First-principles data

At the HSE06 on r²SCAN geometries level, an O atom (bonded to 3 Ga; 3.82 Å from the defect) at an O vacancy holding one H (charge +1; as H on metal; the missing O was bonded to 3 Ga; nearest metals Ga at 1.6 Å, Ga at 2.0 Å, Ga at 3.0 Å, Ga at 3.1 Å and Zn at 3.3 Å) in amorphous Ga-Zn oxide (Ga:Zn = 5:1) (remark: such values missed their lab check; a learned potential made the glass; includes a lasting rearrangement of the glass) shows a nuclear quadrupole coupling constant C_Q of ¹⁷O of 6.21 MHz.
According to rev-vdW-DF2, SiHCl2 adsorbed on Si-terminated C54-TiSi2(111) precovered with 3.9 (Cp) per nm² (in-plane cell area 1.82 nm²) (remark: the layer has a lower arrangement that the search missed) has a minimum bond length from adsorbed-species silicon to surface titanium of 2.57 Å, a d_min(Si_ads-Si_surf) of 2.92 Å, a longest chlorine-silicon bond length in the adsorbate of 2.18 Å and a d(Si–H) in the adsorbate of 1.49 Å.
At the RPBE on rescaled rev-vdW-DF2 geometries level, outward diffusion of H at the Si/Ti-terminated TiSi(210) surface (axes b < c < a, 1.0 H atoms/nm², from its most stable site up to 2.15 Å deep to that on the surface) (remark: not checked against measurements) shows an overall activation energy (no ZPE) of 0.38 eV.
At the HSE06 on r²SCAN geometries level, an H atom (neighbours Ga at 1.63 Å (which has 3 O), Zn at 1.90 Å (3 O); nearest O at 2.84 and 2.92 Å) at an O vacancy holding one H (charge +1; as H on metal; the missing O was bonded to 1 Ga and 2 Zn; nearest metals Ga at 1.7 Å, Zn at 2.0 Å, Zn at 2.2 Å, Zn at 2.9 Å and Zn at 3.8 Å) in amorphous Ga-Zn mixed oxide with a molar Ga-to-Zn ratio of 1:1 (remark: such values missed their lab check, which had only other elements; a learned potential made the glass) shows a quadrupolar coupling C_Q(²H) of 0.068 MHz and an EFG tensor asymmetry of 0.33.
According to HSE06-D3(BJ)//r²SCAN+rVV10, the etch step F2(g) → F (on a further Ge and a further Ge) + F (on the site's neighbour Ge), with the surface's Ge-Ge parted (the first reaction of F2 near the Ge-Ge back bond of (*Ge)2(*GeF)GeF) on fluorine-passivated Ge(100)-2×1 surface with one fluorine atom on each dimer atom (simulation cell of 1.28 nm²) (remark: not checked against measurements) has a ΔE_ads prior to reaction (< 0 when bound) of -0.03 eV and a product energy minus the sum of the isolated reactant energies of -4.39 eV.
According to G0W0@ωB97X-D3(BJ)//ωB97X-D3(BJ), gaseous SiCl2(thf) (name: dichloro(tetrahydrofuran)silicon) (remark: not checked against measurements) has a binding energy of occupied level 23, counted from the highest, with levels of like energy grouped of 33.4 eV.
According to ωB97M-V//r²SCAN+rVV10, the reaction ZnEt2 → ZnEt* + Et* (dissociative adsorption) on unpassivated InP(110) surface (A = 1.47 nm² per surface cell) (remark: r2SCAN+rVV10 missed its lab check on barriers) has an Ea (relative to the adsorbed state) of 0.28 eV, a ΔE‡ measured from the infinitely separated reactants of -0.88 eV, an activation energy for the back reaction of 0.60 eV and an overall activation energy, largest rise from any state to a later one of 0.28 eV.
At the spin-polarized r²SCAN+rVV10 on geometries relaxed without spin level, a zero-bias junction of FE Hf0.5Zr0.5O2(001) (Pca2_1) with O-terminated IrO2(100) on both sides (8 cation planes thick, ordered alloy, rutile IrO2 strained to fit the film, abrupt single-domain model, polarization counted from cubic fluorite, with 1/2 O added and 1/2 H added for each outermost cation at its top interface, at the bottom electrode) (remark: the same calculation in r2SCAN+rVV10 missed its lab check; sensitive to spin; includes any change in the interface's bonding) shows a change in electron barrier height on polarisation reversal (pointing away from the electrode minus towards it) of 1.94 eV.